## Cu in Fm-3m, no. 225, cleavage along a (111) plane doped with V at Cu sites, 4.52 V per nm² or 1 per 4 primitive cells of the plane, neutral cell, cut between atomic planes 2.06 Å apart
r2SCAN results
traction (at a rigid opening of 0.25 Å): 18.9 GPa
traction (at a rigid opening of 0.45 Å): 23.0 GPa
traction (at a rigid opening of 0.5 Å): 23.1 GPa
traction (at a rigid opening of 0.65 Å): 22.2 GPa
traction (at a rigid opening of 0.9 Å): 18.7 GPa
traction (at a rigid opening of 1.4 Å): 11.1 GPa

## Al in Fm-3m, no. 225, cleavage along a (111) plane decorated with H interstitials, 7.26 H per nm² or 1 per 2 primitive cells of the plane, neutral cell, cut between atomic planes 2.30 Å apart
r2SCAN results
traction (at a rigid opening of 2.2 Å): 1.96 GPa

## Si in Fd-3m, no. 227, cleavage along a (110) plane doped with Ge at Si sites, 1.19 Ge per nm² or 1 per 4 primitive cells of the plane, neutral cell, cut between atomic planes 1.92 Å apart
r2SCAN results
traction (at a rigid opening of 0.25 Å): 17.0 GPa
traction (at a rigid opening of 0.45 Å): 23.1 GPa
traction (at a rigid opening of 0.65 Å): 25.3 GPa
traction (at a rigid opening of 0.72 Å): 25.4 GPa
traction (at a rigid opening of 0.9 Å): 24.8 GPa
traction (at a rigid opening of 1.4 Å): 18.0 GPa

## Ru in P63/mmc, no. 194, cleavage along a (0001) plane doped with Mg at Ru sites, 3.95 Mg per nm² or 1 per 4 primitive cells of the plane, neutral cell, cut between atomic planes 2.13 Å apart
r2SCAN results
traction (at a rigid opening of 2.2 Å): 6.96 GPa